First-principles data

Within r2SCAN+rVV10, the etch step (*O)3Si(OH) + HF(g) + NH3(g) → (*O)3SiF + H2O(g) + NH3(g) (HF replacing OH, with NH3 as the proton's relay) on (10-10) α-quartz SiO2 bearing 7.6 vicinal OH groups per nm² (1.31 nm² slab model) is found to have a zero-point contribution to ΔE_rxn from separated reactants to separated products of 0.00 eV.
the reaction AlH3(N(CH3)3)* → AlH2(N(CH3)3)* + H* on Al/Ni-terminated NiAl(110) precovered with 2.4 dmap per nm² (1.64 nm² cell, dmap: 1-dimethylamino-2-propoxide) was studied in r2SCAN+rVV10//rev-vdW-DF2 (remark: the same calculation in rev-vdW-DF2 missed its lab check on clean surfaces' barriers; the layer has a lower arrangement that the search missed; any barrier to entering the layer is left out), where its transition-state energy referenced to the vapor-phase reactant equals -1.97 eV.
Ag in place of one N atom in the top plane of the TiN(100) surface (Ag relaxes off the site) was studied in rev-vdW-DF2 (remark: this method missed its lab check on pure metals), where its E_f(Ag_N) with μ_Ag from bulk Ag and μ_N = E(NH3, g) − 3/2 E(H2) equals 2.36 eV and its energy of the impurity at this site relative to the same kind of site 4.3 Å deep (negative means more stable here) equals -5.75 eV.
An O atom (neighbours Ga at 1.82 Å (which has 4 O), Ga at 1.88 Å (4 O), Zn at 1.96 Å (3 O); 2.97 Å from the defect) at an O vacancy (charge 0; the missing O was bonded to 1 In and 2 Zn; nearest metals Zn at 1.8 Å, In at 1.8 Å, Zn at 1.8 Å, In at 3.4 Å and In at 3.4 Å) in amorphous multicomponent oxide with In, Ga and Zn cations in a mole ratio of 1:3:2 was studied in LAK with a full core hole on r2SCAN geometries (remark: such values missed their lab check; a learned potential made the glass), where its O K-edge XANES onset shift (same atom, with defect minus without) equals -0.05 eV and its ΔE_centroid (O K-edge XAS, relative to the same atom without the defect) equals 0.05 eV.
Within PBEsol ΔSCF on r2SCAN+rVV10 geometries, a surface O atom (bonded to In, and to Cl of the adsorbate; 0.8 Å above the adsorbate-free surface's top heavy atom) beside reacted ClF3 (split into ClF2 (on In and O) and F (on In)) on adsorbate-free In2O3(111) in the bixbyite structure (surface coverage 0.56 nm⁻²) (remark: its lab check passed, but had no case like this; other products may be lower; less sure, as electrons probably drifted into a level that the hole pulls down) is found to have a binding energy Eb of the oxygen 1s level with respect to the vacuum level of the surface without adsorbates (calibrated to one measured line) of 538.10 eV and a XPS chemical shift of O 1s from the substrate component of 2.99 eV.
Within ωB97M-V//ωB97X-D3(BJ), the gas-phase complex formed between TaCl5 and CH3C(O)OH before protolysis releases HCl and leaves Ta(CH3C(O)O)Cl4 (singlet spin state) (remark: not checked against measurements) is found to have an enthalpy minus the summed enthalpies of the isolated reactants, all at 298 K of -101.0 kJ mol⁻¹.
Within r2SCAN + T-matrix and Boltzmann transport, N_i in 4H-silicon carbide (4H, q = -1, n_def = 1×10²⁰ cm⁻³, without phonon-carrier scattering, isotropic average) (remark: this method missed its lab check on dopants that give free carriers; the defect's scattering is probably a little low) is found to have a LTC at room temperature with a 20 nm boundary MFP of 25.1 W/(m·K), a LTC at room temperature with a 100 nm boundary MFP of 53.3 W/(m·K) and a LTC at room temperature with a 1000 nm boundary MFP of 92.5 W/(m·K).
AlBr2* → AlBr* + Br* on D0₂₃-ZrAl3(110), Al-terminated was studied in optB88-vdW//rev-vdW-DF2 (remark: the same calculation in rev-vdW-DF2 missed its lab check), where its activation energy from the adsorbed reactant equals 0.23 eV.
Within optB86b-vdW on r2SCAN geometries, Nb diffusion via vacancies in purple plague in Fm-3m, cubic (on the Al sublattice, in a pair with one Al vacancy) (remark: not checked against measurements; activation energies built on it missed their lab check) is found to have an activation energy for migration in three dimensions of 1.44 eV and a highest saddle-point energy for solute jumps, relative to the most stable solute–vacancy pair of 1.44 eV.
A Ga atom (bonded to 4 O; 2.64 Å from the defect) at an O vacancy holding two H (charge +2; as one H on metal and a hydroxyl; the missing O was bonded to 2 In and 2 Ga; nearest metals Ga at 1.7 Å, In at 2.3 Å, In at 2.4 Å, Ga at 2.6 Å and In at 3.5 Å) in amorphous multicomponent oxide with In, Ga and Zn cations in a mole ratio of 3:2:1 was studied in LAK on r2SCAN geometries (remark: such values missed their lab check; a learned potential made the glass), where its ⁷¹Ga quadrupole coupling C_Q (eQV_zz/h) equals -38.6 MHz.
I at a vacancy trap on the Si sublattice of trinickel silicide in Pm-3m, cubic was studied in RPBE on rescaled r2SCAN geometries (remark: not checked against measurements; the lowest interstitial has a host atom off its site, which may take a high barrier to reach; the whole cell distorts with the interstitial, so it may depend much on the cell's size; the small cell strains the interstitial, raising its energy), where its log₁₀ cv for 50% I trapping at 100 °C (cv in vacancies per host atom) equals -80.1, its log₁₀ cv for 50% I trapping at 400 °C (cv in vacancies per host atom) equals -43.8 and its log₁₀ cv for 50% I trapping at 800 °C (cv in vacancies per host atom) equals -26.9.
Within r2SCAN ΔSCF on HSE06 geometries, an O atom (bonded to 1 H at 1.00 Å and 1 Si at 1.59 Å with an angle of 117°; 3.3 Å from the defect's centre; 4.0 Å into the amorphous SiO2 from the interface) at a Si dangling bond (backed by three O) with added S (charge -1; 2.9 Å into the amorphous SiO2 from the interface) in a stack of SiO2 on (001) silicon (remark: atoms' shifts narrowly missed their lab check; one small model of the interface) is found to have a defect-induced shift in the O 1s binding energy of the same atom of -1.66 eV.
S on N's site next to a vacancy of Al in wurtzite AlN in P63mc (in its lowest form at each charge) was studied in HSE06 (remark: not checked against measurements), where its relaxation volume of the defect with charge -1, electron chemical potential at the VBM equals 11.1 Å³, its relaxation volume in charge state -1 with the Fermi level at the conduction band minimum equals 4.1 Å³, its slope of defect formation energy vs. (001) biaxial tensile strain, charge state -1, Fermi level at VBM equals -309 meV/%, its dE_f/dε for uniaxial stress ∥ [100] (ε > 0 in tension, q = -1, EF = E_VBM, min. over orientations) equals -125 meV/% and its max. dE_f/dε over orientations (uniaxial stress ∥ [100], tensile ε > 0, q = -1, EF = E_VBM) equals -82 meV/%.
Hf_Pt in platinum dialuminide in Fm-3m, cubic was studied in r2SCAN (remark: not checked against measurements), where its heat of solution of hafnium (references: bulk Hf and bulk Pt) equals 4.89 eV.
Within HSE06, Nb_Ga in wurtzite gallium nitride (charge 0, spin 1, about C3v symmetry, nucleus: Ga with 4 N at 1.94 to 1.97 Å, 3.09 Å from the atom with the most spin, mean of 3 alike) (remark: the isotropic part lacks core polarization) is found to have a ⁶⁹Ga principal hyperfine coupling constant (smallest in magnitude) of 55.3 MHz, a ⁶⁹Ga principal hyperfine coupling constant (second largest in magnitude) of 55.9 MHz and a principal value of A(⁶⁹Ga) with the greatest magnitude of 60.3 MHz.
The reaction Si-O + H2S → Si-SH + H-O of one molecule with one Si-O bond in amorphous Si42C10O64 cell representing H-free SiOC with 9 at.% C (at a typical Si–O–Si linkage of 129°, breaking bond 1.66 Å, target Si bonded to 3 O and 1 C, leaving O to 2 Si) was studied in transition-state theory on r2SCAN+rVV10 (remark: not checked against measurements; the glass is a bond-switching model; rough, as the saddle's unstable mode wasn't resolved; a higher saddle may lie on the way; no tunnelling or back reaction), where its log10 of the pre-exponential factor in s⁻¹ at 900 °C, including the zero-point contribution equals 10.0.
Within r2SCAN, the C_O–Ta_Hf complex in monoclinic hafnium oxide in P2_1/c, monoclinic (charge -1, on the O site with 4 Hf at 2.14 to 2.25 Å, atom: Hf with 6 O at 2.06 to 2.28 Å and 1 C at 2.17 Å, 2.2 Å from the defect) is found to have a Hf Bader charge q (ground state) of 2.53 e and a change in Hf Bader charge relative to the perfect crystal of -0.12 e.
Within LAK on r2SCAN geometries, an In atom (bonded to 6 O; 3.88 Å from the defect) at interstitial H (charge -1; as H on metal; nearest metals Zn at 1.6 Å, Zn at 1.7 Å, In at 2.9 Å, In at 3.3 Å and Zn at 3.6 Å) in non-crystalline In-Zn oxide of metal composition In:Zn = 2:1 (remark: such values missed their lab check, which had only other elements; a learned potential made the glass; usually not the lowest form at this charge; includes a lasting rearrangement of the glass) is found to have a C_Q (e²qQ/h) of ¹¹⁵In of 110 MHz.
Within r2SCAN+rVV10 with PBEsol's Born charges and ε∞, CaTiO3 perovskite with 1 Zn on Ti sites and 1 oxygen vacancy per 8 f.u. (minimum-energy configuration among those sampled, fully optimized, P1 symmetry, a ≤ b ≤ c in pseudocubic notation, monodomain, clamped-cell response at 0 K) (remark: this method missed its lab check; seems to include a switch that may be irreversible; the cell is polar, so this may be a frozen ferroelectric's response; r2SCAN+rVV10 overestimates undoped CaTiO3's permittivity) is found to have a c-axis large-signal dielectric constant κ for a ±1 MV/cm field swing of 119, a field-induced polarization at 1 MV/cm along c (stiffer field polarity) of 7.30 μC/cm2, an energy storage density at 1 MV/cm in the stiffer direction along the c axis of 3.25 J/cm³, a change in c-axis polarization on applying 1 MV/cm along c with the softer polarity of 13.53 μC/cm2 and a stored energy density at 1 MV/cm along c (softer field polarity) of 5.52 J/cm³.
a short-circuited IrAl/PbZr0.5Ti0.5O3/IrAl (001) heterostructure with Ir-terminated IrAl and with PbZr0.5Ti0.5O3 in the tetragonal P4mm phase (17 cation planes thick, ending in (Zr,Ti)O2, ordered alloy, CsCl-type IrAl strained to fit the film, abrupt single-domain model) was studied in r2SCAN+rVV10 (remark: not checked against measurements; the electrode is strained by up to 5.7%), where its out-of-plane strain at the film centre with respect to bulk constrained to the same in-plane lattice equals -0.9 %.
Within transition-state theory with Eckart tunneling on PW6B95-D3(BJ)//ωB97X-D3(BJ), the protonolysis reaction ReF6 + (CH3)3CNH2 → Re((CH3)3CNH)F5 + HF in the gas phase (remark: the same calculation in ωB97M-V missed its lab check on rates; strong spin-orbit coupling is left out) is found to have a decadic logarithm of the reaction rate constant in cm³ per molecule per second at 100 °C in the high-pressure limit of -22.1, a decadic logarithm of the reaction rate constant in cm³ per molecule per second at 200 °C in the high-pressure limit of -20.7, a decadic logarithm of the reaction rate constant in cm³ per molecule per second at 300 °C in the high-pressure limit of -19.8 and a decadic logarithm of the reaction rate constant in cm³ per molecule per second at 400 °C in the high-pressure limit of -19.2.
Within PBEsol on r2SCAN geometries, Ag diffusion via vacancies in rhodium aluminide in Pm-3m, cubic (Al sublattice, paired with V_Al, rich limits at the elemental references or the onset of spontaneous vacancy formation, other compounds not considered) (remark: the same calculation in r2SCAN missed its lab check; diffusion in real samples may be far faster) is found to have an Ea for diffusion, equilibrium cv, Rh-rich of 2.77 eV and an Ea for diffusion, equilibrium cv, Al-rich of 4.71 eV.
Zr_Nb in diniobium nitride in P-31m, trigonal was studied in r2SCAN (remark: not checked against measurements), where its heat of solution of zirconium (references: bulk Zr and bulk Nb) equals -0.57 eV.
An O atom (bonded to 3 Ga; 2.58 Å from the defect) at interstitial H (charge -1; as H on metal; nearest metals Ga at 1.6 Å, Ga at 1.8 Å, Ga at 2.8 Å, Ga at 2.9 Å and Ga at 3.0 Å) in amorphous form of Ga2O3 was studied in r2SCAN (remark: such values missed their lab check; a learned potential made the glass; usually not the lowest form at this charge), where its ¹⁷O quadrupole coupling C_Q (eQV_zz/h) equals 6.36 MHz and its quadrupole asymmetry parameter η equals 0.07.